Calculated properties

Compound, Symmetry, Case, Method, Remark, Result, measured
BiF2Cl, -, "thin (001)-oriented layer, thickness: approx. 14 Å, indexing: ordered cell", DFT-r2SCAN, -, IP 8.26 eV, -
Ru5Ni3, C2/m, -, DFT-r2SCAN, -, volume 12.5 Å³/atom, -
ScGeBiTe4, R3m, "two-dimensional crystal, layer count 1", rev-vdW-DF2, -, ΔE_f -0.47 eV atom⁻¹, -
LuPO4 (lutetium(III) phosphate), I41/a, "neutral Li_{i} defect, 24-atom supercell", DFT-HSE06, -, calculated maximum bandgap in the neighbourhood of the Fermi energy 7.306 eV; calculated energy of the lowest unoccupied state relative to the highest occupied state 0.160 eV; net μ_spin per cell 1 μ_B; highest spin moment of any atom 0.285 μ_B, undoped LuPO4 (I41/amd): band gap 8.3 eV
ZrAg4(001) slab, Immm, 14.5 Å slab, DFT-PBEsol, -, work function φ 3.61 eV, -
Ta2W, -, "(001) film, about 10 Å thick", DFT (LDA), -, density of states within about 0.2 eV of the Fermi energy 0.878 states/eV per atom, -
L12 NbRu3, Pm-3m, "Pb substituting for Nb, 1 in 8", optB88-vdW, doubtful: it includes the strain energy of another functional's geometry, substitution energy E_sub 3.48 eV, -
Y2Mo2O7, Fd-3m, -, r2SCAN+D3(BJ)-ATM, -, density of states within about 0.4 eV of the Fermi energy 0.224 states/eV per atom; spin polarisation near the Fermi level 99.98 %; highest spin moment of any atom 1.323 μ_B, -
In5GaSb6, P2, "neutral Ga_{In} defect (site 3 of 3), 24-atom supercell, referenced to the pure elements", PET-MAD-S 1.6 (machine-learned potential), -, defect formation enthalpy ΔH_f 0.14 eV, -
Pt2Cu5Zn, Pbam, "neutral V_{Zn} defect, 32-atom supercell", DFT-HSE06, -, density of states within about 0.4 eV of the Fermi energy 0.191 states/eV per atom, -
Cs2SeF4Cl2, I4/m, "(101) surface, 17.4 Å film", DFT-r2SCAN, -, E_vac − E_CBM 2.91 eV, -
Pt3Cu4Al, R3m, "(11-20) surface, 6.8 Å film", r2SCAN+D3(BJ), -, calculated bandgap energy 0.00 eV, -
La3YO6, R-3, "Pb_{Y} defect (site 1 of 2), 1-in-4 replacement", DFT-HSE06, -, calculated maximum bandgap in the neighbourhood of the Fermi energy 2.171 eV; calculated energy of the lowest unoccupied state relative to the highest occupied state 1.117 eV; net μ_spin per cell 1 μ_B; highest spin moment of any atom 0.223 μ_B, -
Ca2Mg2Ag5Au3In4, Cm, -, DFT-r2SCAN, -, ΔE_f -0.35 eV atom⁻¹, -
Ba3Sc2Bi4, C2/m, -, DFT-PBEsol, -, ΔE_f -0.82 eV atom⁻¹, -
TaNbCl6Br2, C2, -, r2SCAN+D3(BJ), -, volume 25.7 Å³/atom, -